Computed values

HfWSi2C4 in P3m1, #156, N(C) defect (next to 4 Si), 1-in-16 replacement
functional: PBEsol
density of states within about 0.4 eV of the Fermi level: 0.365 states/eV per atom

Ti6FeIn2 in P-62m, #189, Ti(i)^× defect, 27-atom supercell
functional: r²SCAN
density of states within about 0.4 eV of the Fermi level: 1.049 states/eV per atom

MgPb4S4Se in Imm2
functional: PET-MAD-S 1.6 (machine-learned potential)
lowest optical phonon at the zone centre (negative if imaginary): -110.5 cm⁻¹

InAl2C(10-10) in P63/mmc, #194, 5.4-Å-thick slab
functional: HSE06
density of states within about 0.2 eV of the Fermi level: 0.234 states/eV per atom

CoAlF6 in R-3
functional: PET-OMat-S (machine-learned potential)
remark: without LO-TO splitting
highest zone-center phonon frequency: 627 cm-1

ordered In0.25Ga0.75Te0.25Se0.75 in Cm, #8, 2D sheet, 2 layers thick
functional: rVV10
cleavage energy: 0.32 J/m2

Zn6S5Se(10-10) in P31m, #157, 17.2-Å-thick slab
functional: GAM
remark: doubtful: it includes the strain energy of another functional's geometry
surface energy: 0.36 J/m2

BaIr2O6 in P-31m, #162, Vac(O)^× defect, 27-atom supercell, referenced to the pure elements
functional: BLYP
remark: doubtful: it includes the strain energy of another functional's geometry
formation energy: 2.34 eV